First-principles data

Within derived from AMSET without the carriers' screening of phonons (r2SCAN's bands fitted to HSE06's, with spin-orbit coupling), and from the phonons' Boltzmann equation (r2SCAN), Al$_2$AsP (No. 160) is found to have a peak figure of merit with electrons at 600 K for the lattice scaled from 300 K of 0.0485. Cd$_3$Te$_2$S (No. 156) was studied in derived from AMSET without the carriers' screening of phonons (r2SCAN's bands fitted to HSE06's, with spin-orbit coupling), and from the phonons' Boltzmann equation (r2SCAN), where its peak figure of merit with electrons at 600 K for the lattice scaled from 300 K equals 0.128. Within derived from AMSET without the carriers' screening of phonons (r2SCAN's bands fitted to HSE06's, with spin-orbit coupling), and from the phonons' Boltzmann equation (r2SCAN), Ag$_2$InGaO$_4$ (No. 164) is found to have a peak figure of merit with electrons at 600 K for the lattice scaled from 300 K of 0.034. tetragonal silver indium sulfide was studied in derived from AMSET without the carriers' screening of phonons (r2SCAN's bands fitted to HSE06's, with spin-orbit coupling), and from the phonons' Boltzmann equation (r2SCAN), where its peak figure of merit with electrons at 600 K for the lattice scaled from 300 K equals 0.453. CdZn4Se4S (Imm2) was studied in derived from AMSET without the carriers' screening of phonons (r2SCAN's bands fitted to HSE06's, with spin-orbit coupling), and from the phonons' Boltzmann equation (r2SCAN), where its peak figure of merit with electrons at 600 K for the lattice scaled from 300 K equals 0.055. SrP (No. 189) was studied in derived from AMSET without the carriers' screening of phonons (r2SCAN's bands fitted to HSE06's, with spin-orbit coupling), and from the phonons' Boltzmann equation (r2SCAN), where its peak figure of merit with electrons at 600 K for the lattice scaled from 300 K equals 0.119. Within derived from AMSET without the carriers' screening of phonons (r2SCAN's bands fitted to HSE06's, with spin-orbit coupling), and from the phonons' Boltzmann equation (r2SCAN+rVV10), antimony sulfide (No. 62) is found to have a peak figure of merit with electrons at 600 K for the lattice scaled from 300 K of 0.475. MgCd$_2$ZnSe$_4$ (No. 121) (temperature: 600, bands: hse06, carriers: electrons, doping: 19) was studied in derived from AMSET without the carriers' screening of phonons (r2SCAN's bands fitted to HSE06's, with spin-orbit coupling), and from the phonons' Boltzmann equation (r2SCAN+rVV10), where its peak figure of merit with electrons at 600 K for the lattice scaled from 300 K equals 0.082. Within derived from AMSET without the carriers' screening of phonons (r2SCAN's bands fitted to HSE06's, with spin-orbit coupling), and from the phonons' Boltzmann equation (r2SCAN), CuBS$_2$ (No. 122) is found to have a peak figure of merit with electrons at 600 K for the lattice scaled from 300 K of 0.18. Cd$_5$SeS$_4$ (No. 160) was studied in derived from AMSET without the carriers' screening of phonons (r2SCAN's bands fitted to HSE06's, with spin-orbit coupling), and from the phonons' Boltzmann equation (r2SCAN+rVV10), where its peak figure of merit with electrons at 600 K for the lattice scaled from 300 K equals 0.083. Within derived from AMSET without the carriers' screening of phonons (r2SCAN's bands fitted to HSE06's, with spin-orbit coupling), and from the phonons' Boltzmann equation (r2SCAN+rVV10), Bi2Se3 (Pnma) is found to have a peak figure of merit with electrons at 600 K for the lattice scaled from 300 K of 0.473. YCuTe$_2$ (No. 156) (temperature: 600, bands: hse06, carriers: electrons, doping: 19) was studied in derived from AMSET without the carriers' screening of phonons (r2SCAN's bands fitted to HSE06's, with spin-orbit coupling), and from the phonons' Boltzmann equation (r2SCAN+rVV10), where its peak figure of merit with electrons at 600 K for the lattice scaled from 300 K equals 0.763. Within derived from AMSET without the carriers' screening of phonons (r2SCAN's bands fitted to HSE06's, with spin-orbit coupling), and from the phonons' Boltzmann equation (r2SCAN+rVV10), Hg2ZnTe2S (Cmc21) is found to have a peak figure of merit with electrons at 600 K for the lattice scaled from 300 K of 0.604. Within derived from AMSET without the carriers' screening of phonons (r2SCAN's bands fitted to HSE06's, with spin-orbit coupling), and from the phonons' Boltzmann equation (r2SCAN+rVV10), lithium arsenide (No. 194) is found to have a peak figure of merit with electrons at 600 K for the lattice scaled from 300 K of 0.2385. Within derived from AMSET without the carriers' screening of phonons (r2SCAN's bands fitted to HSE06's, with spin-orbit coupling), and from the phonons' Boltzmann equation (r2SCAN+rVV10), Cu2ZnSiTeSe3 (P1) (temperature: 300) is found to have a peak figure of merit with electrons at 600 K for the lattice scaled from 300 K of 0.246. Within derived from AMSET without the carriers' screening of phonons (r2SCAN's bands fitted to HSE06's, with spin-orbit coupling), and from the phonons' Boltzmann equation (r2SCAN), BeCdSi$_2$P$_4$ (No. 82) is found to have a peak figure of merit with electrons at 600 K for the lattice scaled from 300 K of 0.237. Ag$_2$CdSiS$_4$ (No. 7) (temperature: 300) was studied in derived from AMSET without the carriers' screening of phonons (r2SCAN's bands fitted to HSE06's, with spin-orbit coupling), and from the phonons' Boltzmann equation (r2SCAN), where its peak figure of merit with electrons at 600 K for the lattice scaled from 300 K equals 0.52. Within derived from AMSET without the carriers' screening of phonons (r2SCAN's bands fitted to HSE06's, with spin-orbit coupling), and from the phonons' Boltzmann equation (r2SCAN+rVV10), Tl$_2$ThTe$_3$ (No. 12) is found to have a peak figure of merit with electrons at 600 K for the lattice scaled from 300 K of 0.653. CaCu$_2$S$_2$ (No. 164) was studied in derived from AMSET without the carriers' screening of phonons (r2SCAN's bands fitted to HSE06's, with spin-orbit coupling), and from the phonons' Boltzmann equation (r2SCAN+rVV10), where its peak figure of merit with electrons at 600 K for the lattice scaled from 300 K equals 0.263. Within derived from AMSET without the carriers' screening of phonons (r2SCAN's bands fitted to HSE06's, with spin-orbit coupling), and from the phonons' Boltzmann equation (r2SCAN), CuAuS (No. 63) is found to have a peak figure of merit with electrons at 600 K for the lattice scaled from 300 K of 0.496. CeOBr$_2$ (No. 194) was studied in derived from AMSET without the carriers' screening of phonons (r2SCAN's bands fitted to HSE06's, with spin-orbit coupling), and from the phonons' Boltzmann equation (r2SCAN+rVV10), where its peak figure of merit with electrons at 600 K for the lattice scaled from 300 K equals 0.0192. Within derived from AMSET without the carriers' screening of phonons (r2SCAN's bands fitted to HSE06's, with spin-orbit coupling), and from the phonons' Boltzmann equation (r2SCAN), Cu$_2$CdGeTe$_2$S$_2$ (No. 5) is found to have a peak figure of merit with electrons at 600 K for the lattice scaled from 300 K of 0.279. CuAlTeS (No. 9) was studied in derived from AMSET without the carriers' screening of phonons (r2SCAN's bands fitted to HSE06's, with spin-orbit coupling), and from the phonons' Boltzmann equation (r2SCAN+rVV10), where its peak figure of merit with electrons at 600 K for the lattice scaled from 300 K equals 0.387. zinc-blende aluminum arsenide was studied in derived from AMSET without the carriers' screening of phonons (r2SCAN's bands fitted to HSE06's, with spin-orbit coupling), and from the phonons' Boltzmann equation (r2SCAN), where its peak figure of merit with electrons at 600 K for the lattice scaled from 300 K equals 0.0351. potassium tetraselenoantimonate (No. 161) was studied in derived from AMSET without the carriers' screening of phonons (r2SCAN's bands fitted to HSE06's, with spin-orbit coupling), and from the phonons' Boltzmann equation (r2SCAN+rVV10), where its peak figure of merit with electrons at 600 K for the lattice scaled from 300 K equals 0.279. Zn$_5$Te$_4$S (No. 44) was studied in derived from AMSET without the carriers' screening of phonons (r2SCAN's bands fitted to HSE06's, with spin-orbit coupling), and from the phonons' Boltzmann equation (r2SCAN+rVV10), where its peak figure of merit with electrons at 600 K for the lattice scaled from 300 K equals 0.067. hexagonal yttrium oxysulphide (No. 164) was studied in derived from AMSET without the carriers' screening of phonons (r2SCAN's bands fitted to HSE06's, with spin-orbit coupling), and from the phonons' Boltzmann equation (r2SCAN+rVV10), where its peak figure of merit with electrons at 600 K for the lattice scaled from 300 K equals 0.0323. Within derived from AMSET without the carriers' screening of phonons (r2SCAN's bands fitted to HSE06's, with spin-orbit coupling), and from the phonons' Boltzmann equation (r2SCAN), AgZn$_3$InS$_5$ (No. 1) is found to have a peak figure of merit with electrons at 600 K for the lattice scaled from 300 K of 0.119. CaZn$_2$As$_2$ (No. 164) was studied in derived from AMSET without the carriers' screening of phonons (r2SCAN's bands fitted to HSE06's, with spin-orbit coupling), and from the phonons' Boltzmann equation (r2SCAN), where its peak figure of merit with electrons at 600 K for the lattice scaled from 300 K equals 0.5459. Within derived from AMSET without the carriers' screening of phonons (r2SCAN's bands fitted to HSE06's, with spin-orbit coupling), and from the phonons' Boltzmann equation (r2SCAN+rVV10), AlGeTe$_3$ (No. 162) is found to have a peak figure of merit with electrons at 600 K for the lattice scaled from 300 K of 0.784. K2AgP (Cmcm) was studied in derived from AMSET without the carriers' screening of phonons (r2SCAN's bands fitted to HSE06's, with spin-orbit coupling), and from the phonons' Boltzmann equation (r2SCAN), where its peak figure of merit with electrons at 600 K for the lattice scaled from 300 K equals 0.239. Within derived from AMSET without the carriers' screening of phonons (r2SCAN's bands fitted to HSE06's, with spin-orbit coupling), and from the phonons' Boltzmann equation (r2SCAN), KNaTe (No. 62) is found to have a peak figure of merit with electrons at 600 K for the lattice scaled from 300 K of 0.146.